Calculated properties

According to r2SCAN+rVV10, a cubic SrHg(110)/cubic LaAlO3(110) junction has a shortest interatomic distance across the interface of 2.57 Å and an interface dipole (ID) of 0.0159 eV.
At the r2SCAN+rVV10 level, a tetragonal Fe2B(101)/rhombohedral GeTe(11-20) junction shows a shortest interatomic distance across the interface of 2.18 Å and an interface dipole (ID) of -0.494 eV.
At the r2SCAN+rVV10 level, a hexagonal Cr2AlC(10-10)/chalcopyrite ZnSnSb2(110) junction shows a shortest interatomic distance across the interface of 2.24 Å and an interface dipole (ID) of -0.0573 eV.
At the r2SCAN+rVV10 level, Pnma NiSi(111) on P21/m HfSe3(10-1), fit 2 shows a shortest interatomic distance across the interface of 2.33 Å and an interface dipole (ID) of -0.898 eV.
At the r2SCAN+rVV10 level, P42/mnm IrO2(110) on P-421m BaS3(001) shows a shortest interatomic distance across the interface of 2.28 Å and an interface dipole (ID) of 0.659 eV.
According to r2SCAN+rVV10, a fcc Al(100)/orthorhombic CsS(011) junction has a shortest interatomic distance across the interface of 3.70 Å and an interface dipole (ID) of 1.38 eV.
According to r2SCAN+rVV10, a cubic CoAl(110)/chalcopyrite AgAlTe2(103) junction, fit 4 has a shortest interatomic distance across the interface of 2.28 Å and an interface dipole (ID) of -0.237 eV.
At the r2SCAN+rVV10 level, a cubic TiN(100)/trigonal MgO2H2(0001) junction shows a shortest interatomic distance across the interface of 1.84 Å and an interface dipole (ID) of 1.48 eV.
At the r2SCAN+rVV10 level, Fm-3m Pb(100) on Fm-3m CaO(100) shows a shortest interatomic distance across the interface of 2.95 Å and an interface dipole (ID) of 1.61 eV.
According to r2SCAN+rVV10, a cubic TiC(100)/rhombohedral MoS2(0001) junction has a shortest interatomic distance across the interface of 2.81 Å and an interface dipole (ID) of -0.0450 eV.
At the r2SCAN+rVV10 level, a cubic RuAl(100)/monoclinic ZnSiO3(110) junction, fit 2 shows a shortest interatomic distance across the interface of 1.99 Å and an interface dipole (ID) of -1.54 eV.
At the r2SCAN+rVV10 level, Fd-3m LiGa(100) on Pca21 PtGeSe(010) shows a shortest interatomic distance across the interface of 2.42 Å and an interface dipole (ID) of -1.73 eV.
At the r2SCAN+rVV10 level, a hexagonal NiAs(10-10)/monoclinic As2Te3(001) junction shows a shortest interatomic distance across the interface of 2.29 Å and an interface dipole (ID) of 0.518 eV.
At the r2SCAN+rVV10 level, P63/mmc Pt2B(0001) on Cmce BaSiN2(010) shows a shortest interatomic distance across the interface of 3.33 Å and an interface dipole (ID) of 3.52 eV.
At the r2SCAN+rVV10 level, a fcc Au(111)/cubic C(111) junction shows a shortest interatomic distance across the interface of 2.24 Å and an interface dipole (ID) of 0.137 eV.
At the r2SCAN+rVV10 level, a hexagonal Co(10-10)/trigonal La2O2S(01-11) junction shows a shortest interatomic distance across the interface of 1.93 Å and an interface dipole (ID) of 1.96 eV.
According to r2SCAN+rVV10, a hexagonal WB2(0001)/monoclinic V2O5(001) junction has a shortest interatomic distance across the interface of 2.02 Å and an interface dipole (ID) of -2.30 eV.
At the r2SCAN+rVV10 level, an orthorhombic PtSi(101)/hexagonal LaSeF(10-12) junction, fit 2 shows a shortest interatomic distance across the interface of 2.39 Å and an interface dipole (ID) of 1.76 eV.
According to r2SCAN+rVV10, a cubic Rb3AuO(100)/cubic GaAs(100) junction, fit 2 has a shortest interatomic distance across the interface of 1.79 Å and an interface dipole (ID) of -2.73 eV.
At the r2SCAN+rVV10 level, a bcc W(100)/orthorhombic CaSO4(010) junction shows a shortest interatomic distance across the interface of 2.16 Å and an interface dipole (ID) of 1.58 eV.
According to r2SCAN+rVV10, a fcc Al(100)/tetragonal CdSiAs2(110) junction has a shortest interatomic distance across the interface of 2.45 Å and an interface dipole (ID) of -0.243 eV.
At the r2SCAN+rVV10 level, a cubic ScAs(100)/tetragonal Zn3P2(100) junction, fit 2 shows a shortest interatomic distance across the interface of 2.43 Å and an interface dipole (ID) of -0.679 eV.
At the r2SCAN+rVV10 level, a fcc Pt(100)/SnSe(010) (Cmcm) junction shows a shortest interatomic distance across the interface of 2.51 Å and an interface dipole (ID) of 1.76 eV.
According to r2SCAN+rVV10, a fcc Cu(100)/cubic Cu3NbS4(100) junction, fit 2 has a shortest interatomic distance across the interface of 2.30 Å and an interface dipole (ID) of -0.125 eV.
According to r2SCAN+rVV10, a fcc Al(110)/rhombohedral KNdTe2(10-14) junction has a shortest interatomic distance across the interface of 2.71 Å and an interface dipole (ID) of 0.568 eV.
At the r2SCAN+rVV10 level, a hexagonal Mg(0001)/orthorhombic Ag2BaSnSe4(010) junction shows a shortest interatomic distance across the interface of 2.51 Å and an interface dipole (ID) of -0.898 eV.
According to r2SCAN+rVV10, a cubic PdCu3(100)/rhombohedral Al2O3(11-23) junction has a shortest interatomic distance across the interface of 2.08 Å and an interface dipole (ID) of 0.843 eV.
According to r2SCAN+rVV10, a hexagonal Ti(0001)/rhombohedral YOF(0001) junction has a shortest interatomic distance across the interface of 2.10 Å and an interface dipole (ID) of 2.20 eV.
At the r2SCAN+rVV10 level, Fm-3m Ag(110) on I-42d AgGaSe2(101) shows a shortest interatomic distance across the interface of 2.62 Å and an interface dipole (ID) of -0.783 eV.
According to r2SCAN+rVV10, a hexagonal C(0001)/cubic BeS(110) junction has a shortest interatomic distance across the interface of 3.43 Å and an interface dipole (ID) of -0.161 eV.
According to r2SCAN+rVV10, a B2 HoRh(100)/orthorhombic SrBi2Ta2O9(100) junction has a shortest interatomic distance across the interface of 2.13 Å and an interface dipole (ID) of -0.0892 eV.
According to r2SCAN+rVV10, an antifluorite K2S(110)/trigonal SiO2(10-10) junction has a shortest interatomic distance across the interface of 2.04 Å and an interface dipole (ID) of -3.08 eV.